DFT results

formula  space group  functional  G [GPa]  tensile modulus [GPa]
NbTa2N3  No. 189  r²SCAN  248.5  603
Ga5Ag7Mg4  No. 215  PBE  11  30
LiRh6P4  P-6m2  r²SCAN  67  182
NaTl2InF6  Fm-3m  r²SCAN+rVV10  25  65